{"formula": "Co1 Mg1 O6 Zn4", "sg": "P3m1, No. 156", "xc": "PBE", "remark": "not the ground state", "ρ_calc [g cm⁻³]": 4.981, "nearest-neighbor distance averaged over all atoms [Å]": 1.993, "unit-cell parameter a [Å]": 3.275, "unit-cell parameter c [Å]": 15.81, "⟨d⟩ from the Co site to its 4 NNs [Å]": 1.991}
{"formula": "CdTe (cadmium telluride)", "sg": "P6₃/mmc, No. 194", "xc": "PBE", "ρ_calc [g cm⁻³]": 6.837, "nearest-neighbor distance averaged over all atoms [Å]": 3.078, "unit-cell parameter a [Å]": 4.340, "unit-cell parameter c [Å]": 7.147, "⟨d⟩ from the Cd site to its 8 NNs [Å]": 3.202, "expt.": "CdTe (F-43m): density = 5.85 g/cm³ (300 K)"}
{"formula": "PbGe", "sg": "P-3m1", "xc": "PBE", "ρ_calc [g cm⁻³]": 7.560, "nearest-neighbor distance averaged over all atoms [Å]": 2.674, "unit-cell parameter a [Å]": 3.892, "unit-cell parameter c [Å]": 9.371, "⟨d⟩ from the Pb site to its 4 NNs [Å]": 3.313}
{"formula": "Mg1 Mn1 O1 Te1", "sg": "Pm, No. 6", "xc": "PBE", "ρ_calc [g cm⁻³]": 5.397, "nearest-neighbor distance averaged over all atoms [Å]": 2.301, "unit-cell parameter a [Å]": 6.308, "cell parameter along the b axis [Å]": 3.257, "unit-cell parameter c [Å]": 7.200, "angle between the a and c axes of the conventional cell [deg]": 112.0}